Simulation summary

formula  space group  functional  shear modulus [GPa]  Young's modulus E [GPa]  Poisson ratio (ν)  volumetric mass density [g/cc]  bulk modulus (K) [GPa]  universal anisotropy index A^U  lab value
CaMn2(P2O7)2  P1  r2SCAN+U  30.3  76.1  0.26  3.04  40.0  2.2  -
Ni2MnGa  C2/m  r²SCAN  72.0  189  0.31  8.40  167  1.7  Ni2MnGa (L2_1, Fm-3m): density = 8.14 g/cm³ (powder, 295 K, X-ray density from cell with a = 5.825 A, X-ray diffraction), bulk modulus = 146 GPa
SrMg4In8  I4/mmm  r²SCAN  13.7  37.0  0.35  5.59  42.0  0.06  -
TiNb5C6  C2/m  r²SCAN  213  518  0.22  7.30  305  0.14  -
KAgCO3 (potassium silver carbonate)  Ibca  r²SCAN  17.3  45.3  0.31  4.00  36.4  1.8  KAgCO3 (phase not stated): density = 3.769 g/cm³
La6CoRh  R-3  r²SCAN  12.1  32.4  0.34  6.09  33.9  0.75  -
BaGaSn  P6_3/mmc  r²SCAN  28.4  68.5  0.21  5.65  38.5  0.42  -
Ni2AgZn3  P4/mmm  r²SCAN  47.7  128  0.35  9.04  138  2.0  -